[r²SCAN+rVV10] hydroxylated (101) face of α-cristobalite SiO₂ with 4.9 OH nm⁻² present as single silanols, band of the Si-O stretch of OH bonded to Si (mixed with the bend of OH bonded to Si; motion of the slab's own bonds; one mode per cell) at the reacting site before the step O-MoCl3(OH)* + H2O → O-MoCl2(OH)2* + HCl (earlier: MoCl5 binds at O-H and loses Cl as HCl, then H2O replaces the grafted group's Cl with OH, releasing HCl), 1.6 nm² cell (remark: not checked against measurements): out-of-plane IR intensity per cell = 30 km/mol